First-principles data

- NbSnPtTe6 (R3), +2% biaxial strain in the (0001) plane, other dimensions held: HSE06 hybrid DFT density of states within about 0.2 eV of the Fermi level 0.365 states/eV per atom
- CsRb3Rh2Sb4 (Amm2): TASK (remark: doubtful) density of states within about 0.2 eV of the Fermi level 0.444 states/eV per atom
- antiperovskite CuFe3N: r²SCAN+SOC density of states within about 0.2 eV of the Fermi level 0.651 states/eV per atom, largest spin moment on one atom 2.702 μB, largest orbital moment on one atom, in size 0.059 μB
- CoPtCu2Al4 (P4mm): MS0 density of states within about 0.2 eV of the Fermi level 0.267 states/eV per atom, spin polarisation near the Fermi level -5.82 %, largest spin moment on one atom 0.927 μB
- Fe2AgMg3 (P4/mmm): HSE06 hybrid DFT density of states within about 0.2 eV of the Fermi level 0.356 states/eV per atom, spin polarisation near the Fermi level -30.30 %, largest spin moment on one atom 3.287 μB
- Co4EuP3 (P4/mmm, no. 123): LDA+U density of states within about 0.2 eV of the Fermi level 0.483 states/eV per atom, spin polarisation near the Fermi level 10.11 %, largest spin moment on one atom 6.698 μB
- MoNi3 (Pmmn), +1.6% biaxial strain in the (001) plane: MS0 density of states within about 0.2 eV of the Fermi level 0.751 states/eV per atom
- FePt2Ni (P4/mmm), +1.5% biaxial strain in the (001) plane: DFT (PBEsol) density of states within about 0.2 eV of the Fermi level 0.876 states/eV per atom, mean Fermi velocity 3.251 10⁵ m/s, spin polarisation near the Fermi level -56.33 %, largest spin moment on one atom 3.187 μB, energy relative to the unstrained cell 5.728 meV/atom, mean in-plane stress, positive in tension 4.411 GPa
- Mo3NbZr2 (R-3m, no. 166): LDA (VWN)+SOC density of states within about 0.2 eV of the Fermi level 0.698 states/eV per atom
- Ir7Zr (Fm-3m, no. 225), -1% strain applied along the [110] axis: rMS-RPBEl density of states within about 0.2 eV of the Fermi level 0.725 states/eV per atom
- Bi2Sc2O (P4/mmm), at 8 GPa: WC density of states within about 0.2 eV of the Fermi level 0.780 states/eV per atom
- TaFeSr2O6 (P4/mmm, no. 123), biaxially strained by +2% in the (001) plane: r2SCAN meta-GGA density of states within about 0.2 eV of the Fermi level 0.116 states/eV per atom, spin polarisation near the Fermi level -60.18 %, largest spin moment on one atom 4.090 μB, energy relative to the unstrained cell 10.48 meV/atom, mean in-plane stress, positive in tension 6.505 GPa
- Sc2Ti3N4 (P-3m1): DFT-LDA density of states within about 0.2 eV of the Fermi level 0.468 states/eV per atom
- S (Pm-3m, no. 221): vdW-DF3-opt1 density of states within about 0.2 eV of the Fermi level 0.460 states/eV per atom
- AlY (Cmcm, no. 63): WC density of states within about 0.2 eV of the Fermi level 1.177 states/eV per atom, mean Fermi velocity 2.704 10⁵ m/s
- NiCoFeV (Pmmm, no. 47), at the lattice parameters of VRuCoNi: DFT-LDA (remark: doubtful) density of states within about 0.2 eV of the Fermi level 0.711 states/eV per atom, mean Fermi velocity 2.638 10⁵ m/s, spin polarisation near the Fermi level -45.02 %, largest spin moment on one atom 1.663 μB, magnetocrystalline anisotropy (positive for an easy axis) -0.001 meV/atom, magnetocrystalline anisotropy per volume (positive for an easy axis) -0.013 MJ/m³
- Nb9Ta (P4/mmm, no. 123), (001) biaxial strain, ε∥ = +2%, ε⊥ = 0: LAK (remark: doubtful: the k-mesh, or the interpolation on it, may be too coarse) density of states within about 0.2 eV of the Fermi level 1.521 states/eV per atom
- BaZnPb2 (I4/mmm): DFT-LDA density of states within about 0.2 eV of the Fermi level 0.508 states/eV per atom
- Zn2Pd2Ba3 (Immm, no. 71): DFT-LDA density of states within about 0.2 eV of the Fermi level 0.585 states/eV per atom
- In3Ni2 (P-3m1, no. 164), -1.5% strain applied along the [11-20] axis: WC density of states within about 0.2 eV of the Fermi level 0.336 states/eV per atom
- inverse Heusler CoFe2Ge, (110) biaxial strain, ε∥ = +2%, ε⊥ = 0: DFT (PBEsol) density of states within about 0.2 eV of the Fermi level 0.546 states/eV per atom, mean Fermi velocity 3.491 10⁵ m/s, spin polarisation near the Fermi level 14.67 %, largest spin moment on one atom 2.656 μB, magnetocrystalline anisotropy (positive for an easy axis) -0.006 meV/atom, magnetocrystalline anisotropy per volume (positive for an easy axis) -0.080 MJ/m³
- Cs3Rb3Bi2 (P3m1), +0.8% biaxial strain in the (0001) plane: vdW-DF2 density of states within about 0.2 eV of the Fermi level 0.752 states/eV per atom
- epsilon-Ni3N, +0.5% strain applied along the [1-100] axis: DFT (PBEsol) density of states within about 0.2 eV of the Fermi level 0.598 states/eV per atom, energy relative to the unstrained cell 0.147 meV/atom, uniaxial stress, positive in tension 0.990 GPa
- Ga2PdHf6 (P-62m, no. 189): r2SCAN meta-GGA density of states within about 0.2 eV of the Fermi level 0.802 states/eV per atom
- RhPt2Cu4Ni (I4/mmm), -1.5% biaxial strain in the (001) plane: DFT-LDA density of states within about 0.2 eV of the Fermi level 1.336 states/eV per atom
- Ir2RuGe (Fm-3m, no. 225): PBEsol+SOC density of states within about 0.2 eV of the Fermi level 1.638 states/eV per atom, largest spin moment on one atom 0.732 μB, largest orbital moment on one atom, in size 0.068 μB
- L10 RhV, under +3.38% shear between [110] and [001]: DFT (PBEsol) density of states within about 0.2 eV of the Fermi level 1.078 states/eV per atom, mean Fermi velocity 4.401 10⁵ m/s, energy relative to the unstrained cell 6.587 meV/atom, shear stress 4.610 GPa
- Cu2EuSi2 (I4/mmm, no. 139), 8 GPa: rMS-RPBEl density of states within about 0.2 eV of the Fermi level 1.147 states/eV per atom, spin polarisation near the Fermi level 75.10 %, largest spin moment on one atom 6.406 μB
- Al3Ni3Co2 (Amm2, no. 38), 10 GPa: optB88-vdW density of states within about 0.2 eV of the Fermi level 0.672 states/eV per atom, spin polarisation near the Fermi level -44.80 %, largest spin moment on one atom 0.594 μB
- NiPd2Fe4Mn (P4/mmm, no. 123): DFT-LDA density of states within about 0.2 eV of the Fermi level 0.881 states/eV per atom, spin polarisation near the Fermi level -37.75 %, largest spin moment on one atom 3.053 μB
- Mg5PrY2 (I4/mmm): DFT (PBEsol) (remark: doubtful) density of states within about 0.2 eV of the Fermi level 1.925 states/eV per atom, spin polarisation near the Fermi level 56.55 %
- ReV2S6 (Cm, no. 8), +1.5% strain applied along the [010] axis: DFT-LDA density of states within about 0.2 eV of the Fermi level 0.427 states/eV per atom